At the r²SCAN level, a Ga atom (neighbours O at 1.90, 1.92, 1.95 and 2.07 Å; H at 1.60 Å; nearest metal Ga at 2.95 Å; 1.6 Å from the defect) at interstitial H (charge -1; as H on metal; nearest metals Ga at 1.6 Å, Ga at 2.3 Å, Ga at 3.0 Å, Ga at 3.1 Å and Ga at 3.2 Å) in amorphous Ga2O3 (remark: such values missed their lab check; a learned potential made the glass; usually not the lowest form at this charge) shows a quadrupole interaction constant C_Q of the ⁷¹Ga nucleus of -19.5 MHz and an asymmetry parameter η of the electric field gradient tensor of 0.64.

At the r2SCAN on r2SCAN+rVV10 geometries level, a surface Co atom (bonded to 9 Co, and to Cl of the adsorbate; 0.1 Å above the adsorbate-free surface's top heavy atom; one of 10 alike) beside reacted GeCl4 (split into Ge (on Co) and 4 × Cl (on Co)) on bare Co(0001) (coverage 1.19 per nm²) (remark: other products may be lower) shows a ground-state partial charge on Co from Bader analysis of 0.14 e, a Q$_{Bader}$ of Co (final state, incl. core-hole charge) of 0.02 e, a m$_{spin}$ at the Co site (ground state) of 1.86 Bohr magnetons, a local spin moment of Co in the presence of the core hole of 0.52 Bohr magnetons and a highest minus lowest initial-state Co 2p3/2 core-level shift (CLS) among like atoms of 0.12 eV.

According to r2SCAN+rVV10, O-substituted ZrN(100) (4.8 N per nm² replaced, starting from the bare surface) (0.84 nm² cell) (remark: from a provisional projection) has a ⟨ICOHP⟩ of intact Zr–N back bonds, before modification, surface Zr sites taking up 2 added O of -3.75 eV and a post-modification mean ICOHP of surviving back bonds to N at surface Zr bonded to 2 added O of -3.99 eV.

According to ωB97M-V/SMD//B3LYP-D4, the first transition state in the aqueous cleavage of the Si-O bond of Si(OH)3-OGa(OH)2(H2O) (a cluster model of a silicate of Ga) by H3PO4 (3 further explicit waters, etchant at 1 mol/L, associative path; at this point: Si-O forms) has a Wiberg bond index (WBI) for the Si-O bond to the departing group of 0.61, a net atomic charge of the silicon centre from intrinsic atomic orbitals of 1.90 e, an IAO partial charge of the leaving oxygen atom of -0.84 e and a Wiberg bond index (WBI) for the incipient Si–O bond of 0.24.

According to ωB97M-V/SMD//B3LYP-D4 with no outer waters, aqueous [Pd(C3H3O4)(H2O)3]⁺ (square planar, singlet, ligand bound by 1 carboxyl O, protonated at carboxyl O; ligand, in any protonation state: malonate) has a WBI(Pd–O_carboxyl) of 0.41, a smallest Pd–O(water) Wiberg bond index (WBI) of 0.29 and a Pd–H₂O Wiberg bond order (highest value) of 0.35.

According to r2SCAN+rVV10, a polar o-phase (Pca21) HfO$_2$ (111) film with 6 layers of metal ions and vacuum on both sides (polar axis c, with 1 × (OH⁻ added on the positive face and H⁺ added on the negative face), doped with 2 Al for Hf and 1 O vacancy per 45 Å² cell, dopants in the outermost cation layer at the polarization's negative face) (remark: not checked against measurements; includes a lasting rearrangement of the host; sensitive to the arrangement of H; the k-mesh can miss a band edge) has an ionisation energy of the positively polarised face of 6.52 eV, an ionization energy of the negative polar surface of 6.91 eV, an E$_{ea}$ (positively polarised face) of 2.34 eV, an electron affinity E$_{vac}$ − E$_C$ on the side with negative bound polarization charge of 2.72 eV and a computed bandgap energy (counting any surface states) of 4.19 eV.

At the PBEsol on rescaled r2SCAN geometries level, Ta$_2$Si in I4/mcm, tetragonal (remark: not checked against measurements) shows a bulk ballistic conductance per unit area along [100] at 300 K of 0.395 ×10¹⁵ S/m².

According to LAK on r2SCAN geometries, an In atom (bonded to 5 O; 2.19 Å from the defect) at an O vacancy holding one H (charge -1; as H on metal; the missing O was bonded to 3 In and 1 Ga; nearest metals Ga at 1.8 Å, In at 2.2 Å, In at 2.4 Å, In at 2.7 Å and Ga at 2.8 Å) in a-InGaO (In:Ga = 1:2) (remark: such values missed their lab check, which had only other elements; a learned potential made the glass; metals trap two of the electrons, and in HSE06 such forms are almost never as stable as charge +1; includes a lasting rearrangement of the glass) has a ¹¹⁵In nuclear quadrupole coupling constant (C_Q) of 59 MHz.

According to RPBE on r2SCAN geometries, Ir migration by the interstitial mechanism in Hf in P63/mmc (remark: not checked against measurements; a lower path may be missing) has a solution energy at the highest saddle point, relative to bulk Ir of 1.21 eV.

According to HSE, Ge on Al's site next to Mg on Al's site in wurtzite AlN in P63mc (charge -1, spin 1/2, about C1 symmetry, nucleus: N with 3 Al at 1.86 to 1.88 Å and 1 Ge at 1.99 Å, 1.99 Å from the atom with the most spin) (remark: this charge is never the stable one) has a ¹⁴N isotropic hyperfine coupling constant of 74.5 MHz, a ¹⁴N anisotropic hyperfine constant b (A∥ = a + 2b) of 6.55 MHz, a ¹⁴N quadrupole coupling constant e²qQ/h of 1.25 MHz, a η$_Q$ of 0.38, an integrated spin magnetization in the atom's Voronoi volume of 0.148 electrons and a spin-up minus spin-down s occupation in the atom's PAW sphere of 0.024 electrons.

At the DD-PBE0 on HSE06 geometries level, a substitutional Ru dopant (RuC) in C in Fd$\bar{3}$m, cubic (charge -1, spin 1/2, about C3v symmetry, nucleus: Ru with 12 C at 1.81 to 2.58 Å, part of the defect and with the most spin) (remark: transition-metal guests' couplings missed their lab check; the orbital term is left out, and may be large) shows a ¹⁰¹Ru Fermi-contact hyperfine parameter of -9.08 MHz and an axial HFC constant b for Ru-101 (A$_{parallel}$ = a + 2b) of -48.8 MHz.

According to r²SCAN, a Zn atom (bonded to 4 O; 3.66 Å from the defect) at an O vacancy (charge 0; the missing O was bonded to 2 Ga and 1 Zn; nearest metals Ga at 1.2 Å, Ga at 1.6 Å, Zn at 2.1 Å, Zn at 2.8 Å and Ga at 3.2 Å) in a-GaZnO (Ga:Zn = 1:1) (remark: such values missed their lab check; a learned potential made the glass) has a ⁶⁷Zn quadrupole coupling constant (C_Q) of 19.6 MHz and an asymmetry parameter η of the electric field gradient tensor of 0.74.

At the RPBE level, a single Sn adatom on Ir(100) (remark: the same calculation in r2SCAN+rVV10 missed its lab check on metal adatoms) shows an E$_{ad}$, free-atom reference (negative for exothermic adsorption) of -4.937 eV.

According to r2SCAN on r2SCAN+rVV10 geometries, a Cl atom (bonded to 2 Al; accepting an H bond from O) of intact adsorbed Al2Cl6 on hydroxylated α-Al2O3(0001), with 15.3 bridging OH per nm² (coverage 0.73 per nm²) (remark: partly dissociated, with a bond stretched by over 18%) has a ground-state partial charge on Cl from Bader analysis of -0.83 e, a Q$_{Bader}$ of Cl (final state, incl. core-hole charge) of -0.06 e and a Bader electron gain ΔN of the adsorbate in response to core ionization (overestimates the transferred charge) of 0.11.

At the r²SCAN level, Mg diffusion along the Σ5 (210)[001] symmetric tilt grain boundary in fcc Rh (remark: this method missed its lab check) shows a segregation energy relative to the most stable site in bulk Rh (negative = favourable) of -0.43 eV.

According to optB86b-vdW on r2SCAN geometries, niobium impurity atoms dissolved in W in Pm$\bar{3}$n, cubic (remark: the same calculation in r2SCAN missed its lab check on differences between solutes) has an equilibrium activation energy for diffusion by the vacancy mechanism, relative to its most stable site of 6.47 eV.

At the HSE06 on r2SCAN geometries level, an O atom (bonded to 4 In; 3.15 Å from the defect) at interstitial H (charge -1; as a hydroxyl; nearest metals In at 2.5 Å, In at 2.5 Å, In at 2.8 Å, In at 3.0 Å and In at 3.3 Å) in a-InGaO (In:Ga = 3:1) (remark: such values missed their lab check; a learned potential made the glass; it may ionize in a larger cell; metals trap two of the electrons, and in HSE06 such forms are almost never as stable as charge +1; includes a lasting rearrangement of the glass) shows a ¹⁷O quadrupole coupling C_Q (eQV_zz/h) of -2.66 MHz.

According to GGA-PBEsol, randomly distributed substitutional Ir on Cu sites in Cu in Fm$\bar{3}$m, cubic (2.9 per 100 lattice sites) has a density of states at the Fermi level of 0.31 states/(eV atom).

According to HISS, Cl_O in a-InGaZnO$_4$ (cooling rate 270 K/ps) (mean over sites) (remark: a learned potential made the glass; not checked against measurements) has a Fermi level, counted upwards from the conduction band minimum, at which the ion takes two electrons and parts into a neutral O vacancy and a distant ion (charge +1) of 0.11 eV.

At the DD-r2SCAN level, a defect pair of a substitutional Zr impurity at the Si site and a Si vacancy (ZrSi–VSi) in α-quartz SiO$_2$ (net spin 1 μB at charge +1 and 0 μB at charge 0) (remark: such values missed their lab check) shows an emission linewidth at 0 K for electron capture by the +1 charge state of 0.67 eV and a 0 K emission peak width (FWHM) for capture of a VBM hole by the 0 charge state of 0.66 eV.

At the r2SCAN on r2SCAN+rVV10 geometries level, a C atom (bonded to 3 H and Si; one of 3 alike) of intact adsorbed SiHMe3 on hydroxyl-covered monoclinic ZrO$_2$($\bar{1}$11) with a bridging OH density of 4.5 × 10¹⁴ cm⁻² (coverage 0.75 per nm²) shows a ground-state partial charge on C from Bader analysis of -0.77 e, a Q$_{Bader}$ of C (final state, incl. core-hole charge) of -1.40 e, a Bader electron gain ΔN of the adsorbate in response to core ionization (overestimates the transferred charge) of 0.07 and a highest minus lowest initial-state C 1s core-level shift (CLS) among like atoms of 0.08 eV.

According to GGA-PBEsol, Be at the coincidence interface of Cu(111) with bcc Ta(110) (one solute atom per 0.78 nm², matched at 14:10 surface cells, rotated by 10.2°, Ta strained by 3.1% and -2.7%) (remark: not checked against measurements; an idealized interface, with no sites tried inside the Ta) has an E$_{seg}$,min (from a bulk Cu substitutional site, negative if bound) of -0.24 eV.

At the harmonic transition-state theory on rev-vdW-DF2 level, SiCl$_4$* ⟶ SiCl$_3$* + Cl* on a 10.1 nm⁻² F-precovered, Si-terminated RhSi(011) surface (MnP type, b < a < c) (1.58 nm² cell) (remark: this method missed its lab check on clean surfaces' barriers; the layer has a lower arrangement that the search missed; the saddle has no imaginary mode on a rigid slab; the surface itself rearranges; counts from the reactant's rearranged layer; the top may be too high, as its layer is in a higher form than the reactant's; may include a further rebuilding of the surface; the saddle is mainly another motion than the bond's breaking; may be too fast, as any rise to the separated fragments isn't counted) shows a log10 of the reactive sticking probability at 300 °C, assuming no blocking by the layer of -18.9.

At the r²SCAN level, a Zn atom (bonded to 4 O and 1 H; to 4 O without the defect; 1.69 Å from the defect) at interstitial H (charge -1; as H on metal; nearest metals Zn at 1.7 Å, Zn at 1.7 Å, Zn at 2.6 Å, Zn at 2.7 Å and Zn at 3.0 Å) in amorphous multicomponent oxide with In, Ga and Zn cations in a mole ratio of 2:1:3 (remark: such values missed their lab check; a learned potential made the glass; usually not the lowest form at this charge; includes a lasting rearrangement of the glass) shows a ⁶⁷Zn quadrupole coupling constant (C_Q) of -17.0 MHz and an asymmetry parameter η of the electric field gradient tensor of 0.73.

According to PBEsol on rescaled r2SCAN geometries, the bound Cl–vacancy pair, with the vacancy on the W site, in W$_2$C in P$\bar{3}$1m, trigonal (Cl next to 3 W and 5 C, host C displaced off the lattice sites, including the vacancy's formation, Cl taken from Cl2 gas, removed W referred to the pure element) (remark: not checked against measurements) has a dissolution energy neglecting zero-point vibrations of 3.08 eV and a dissolution energy with r2SCAN zero-point correction of 3.12 eV.

At the non-spin-polarized r2SCAN+rVV10//rev-vdW-DF2 in VASP level, the reaction HfH(cyclo[CCHCHCHCH])(NH)Cl* → Hf(cyclo[CCHCHCHCH])(NH)Cl* + H* on HfN(100) (remark: the same calculation in rev-vdW-DF2 missed its lab check; these minima needn't be the lowest) shows a forward E$_b$ with the local minimum just ahead of the TS on the path as initial state of 0.636 eV and a reverse activation barrier from the local minimum immediately after the transition state of 0.042 eV.

At the r²SCAN level, an In atom (bonded to 6 O; to 5 O without the defect; 3.71 Å from the defect) at an O vacancy holding one H (charge -1; as H on metal; the missing O was bonded to 2 In and 1 Ga; nearest metals In at 2.0 Å, Ga at 2.2 Å, In at 2.3 Å, In at 3.4 Å and Ga at 3.6 Å) in amorphous multicomponent oxide with In, Ga and Zn cations in a mole ratio of 3:1:1 (remark: such values missed their lab check, which had only other elements; a learned potential made the glass; metals trap two of the electrons, and in HSE06 such forms are almost never as stable as charge +1) shows a ¹¹⁵In nuclear quadrupole coupling constant (C_Q) of 290 MHz and an asymmetry parameter η of the electric field gradient tensor of 0.64.

At the DD-PBE0 on HSE06 geometries level, a substitutional Co impurity at the Ti site (CoTi) in tetragonal TiSrO$_3$ (charge -2, spin 3/2, about Ci symmetry, nucleus: Co with 6 O at 2.05 Å, part of the defect and with the most spin) (remark: not checked against measurements; some of the distortion may be the host's own) shows a ⁵⁹Co nuclear quadrupole coupling constant of 116 MHz.

At the ωB97M-V/SMD//B3LYP-D4 level, Mo–O bond scission in MoO$_2$(OH)-OMoO$_2$OH, a molecular model of MoO$_3$, via acidic hydrolysis with H$_3$O⁺ in water (2 further explicit waters, etchant at 1 mol/L, hydrolysis) (remark: this method missed its lab check; the change with temperature is unreliable; the metal has fewer neighbors than in many solids, so may react far more easily than its film; the metal may hold too few waters; ωB97M-V's barriers on metals are below measured ones; forms with a further bridge, which can be much lower, were left out) shows a largest free energy barrier at 80 °C measured from the reactants or any preceding minimum of 58.2 kJ/mol, a log10 of the reaction rate per bond in 1/s from the Eyring equation at 80 °C with 1 M etchant of 4.3, a largest free energy barrier at 160 °C measured from the reactants or any preceding minimum of 73.4 kJ/mol and a log10 of the reaction rate per bond in 1/s from the Eyring equation at 160 °C with 1 M etchant of 4.1.

At the r2SCAN-D4//ωB97X-D3(BJ) level, the gas-phase protonolysis of (MeCp)Rh(chd) by PH$_3$, giving Rh(PH$_2$)(chd) and MeCpH (MeCpH: 1-methylcyclopentadiene, chd: 1,3-cyclohexadiene) (remark: the same calculation in ωB97M-V missed its lab check on transition metals' reaction enthalpies) shows a Δ$_r$H(298 K) of 161.8 kJ/mol.

At the harmonic transition-state theory on optB88-vdW//rev-vdW-DF2 level, the reaction Mo((CH3)3CN)2(N(CH3)2)2* → Mo((CH3)3CN)(N(CH3)2)2* + (CH3)3CN* on Mo(321) precovered with 1.8 (CH3)3CN per nm² (1.67 nm² cell) (remark: the same calculation in rev-vdW-DF2 missed its lab check on clean surfaces' barriers; may be too fast, as any rise to the separated fragments isn't counted) shows a log10 of the reactive sticking probability at 300 °C, assuming no blocking by the layer of 0.0.

At the HSE level, a defect pair of a substitutional Al impurity at the Zr site and interstitial H (Al$_{Zr}$–H$_{i}$) in ZrHfO$_4$ in Pc, monoclinic (net spin 1 μB at charge -1 and 0 μB at charge -2, in a metastable form at charge -2) (remark: one charge is never the lowest (negative U); the host also self-traps holes; such energies were too low in their lab check) shows a vertical luminescence energy for valence-band hole capture, initial defect charge -2 of 4.56 eV.